Simulation summary

DFT-PBE predicts that VSi (Amm2) has a density of 4.936 g/cm³, a mean distance to the nearest neighbour of 2.537 Å, a lattice constant a of 3.891 Å, a lattice constant b of 2.996 Å, a lattice constant c of 4.562 Å and a shortest distance from V to another atom of 2.537 Å.